[Pd(OH)$_2$(H$_2$O)$_2$](aq), singlet, square-planar structure | ωB97M-V/SMD//B3LYP-D4 with no outer waters | E(HOMO) -9.248 eV | lowest unoccupied molecular orbital (LUMO) energy (state may be diffuse) 0.516 eV | solvation energy from a continuum solvent model -138.9 kJ mol⁻¹ | dipole magnitude 7.58 D
fluorinated wurtzite ZnO(10-10), with 11.9 F per nm², reaction Zn* + 2 F* + HCl(g) → Zn vacancy + ZnFCl(g) + HF(g) at a top Zn atom (originally bonded to 4 F and 1 O), 1.34 nm² cell | r2SCAN+rVV10 (remark: this method missed its lab check on which materials etch; the surface is metastable, as it has a lower form) | total reaction energy per atom removed 2.10 eV
H_i at the Si$_3$N$_4$/GaN interface for both polarities of GaN, 5.4 Å into the GaN from interface 2, the N face, (000-1), of GaN against Si3N4, bonded to 1 Ga + 1 N at charge +1, bonded to 3 Ga at charge -1 | HISS (remark: one site in one model; the same calculation in HSE06 missed its lab check) | defect transition level (+1/-1) above E$_V$ of GaN 3.19 eV
a-In–Ga–Zn–O with cation ratio In:Ga:Zn = 1:1:2, O atom (bonded to 2 In and 1 Zn; 2.71 Å from the defect) at interstitial H (charge -1; as H on metal; nearest metals Zn at 1.7 Å, In at 1.9 Å, Zn at 2.7 Å, Ga at 2.9 Å and Zn at 3.4 Å) | HSE06 on r2SCAN geometries (remark: such values missed their lab check; a learned potential made the glass; usually not the lowest form at this charge; includes a lasting rearrangement of the glass) | C_Q(¹⁷O) 5.28 MHz
an O vacancy with added F near the interface of Al2O3 on GaN(0001), 0.8 Å into the amorphous Al2O3 from interface 1, the Ga face, (0001), of GaN against Al2O3 | HISS (remark: one site in one model; a lower structure may be missing; not checked against measurements) | energy gain upon attaching an isolated fluorine atom with the electron chemical potential at the VBM of GaN 4.08 eV | F binding energy E$_b$ (free-atom reference, positive if bound, E$_F$ at GaN midgap) 6.11 eV
bare rhenium (0001) facet, etch step HF(g) → F (on 3 Re) + H (on 3 Re) (HF breaking its H-F bond), 1.05 nm² surface cell | rev-vdW-DF2//r2SCAN+rVV10 (remark: not checked against measurements) | intrinsic activation energy (relative to the adsorbed reactant) 0.24 eV | relative energy of the transition state, with the separated reactants as zero 0.02 eV | barrier height for the reverse reaction 1.23 eV | overall activation barrier (maximum energy increase from any state to a subsequent one) 0.24 eV
Be + Pb system (two neutral atoms in free space), lowest state found, E$_{int}$/V$_{nn}$, with V$_{nn}$ the nuclear repulsion energy | scalar-relativistic r2SCAN (remark: not checked against measurements; lacks spin-orbit coupling, which matters here) | screening function Φ(R = 1.4 Å) 0.00314 | screening function Φ(R = 1.5 Å) 0.00216 | screening function Φ(R = 1.6 Å) 0.00140 | screening function Φ(R = 1.8 Å) 0.000339 | screening function Φ(R = 2 Å) -0.000268 | screening function Φ(R = 2.2 Å) -0.000576
a-In–Ga–Zn–O with cation ratio In:Ga:Zn = 3:1:2, O atom (bonded to 3 In and 1 Zn; 2.97 Å from the defect) at an O vacancy holding one H (charge +1; as H on metal; the missing O was bonded to 3 In and 1 Zn; nearest metals Zn at 1.8 Å, In at 2.1 Å, In at 2.5 Å, In at 2.6 Å and Zn at 3.6 Å) | r2SCAN meta-GGA (remark: such values missed their lab check; a learned potential made the glass) | C_Q(¹⁷O) 1.69 MHz | quadrupole asymmetry parameter η 0.78